Be2 Pb3 S3 Se2 (Imm2)
functional: HSE
computed E_gap: 0.25 eV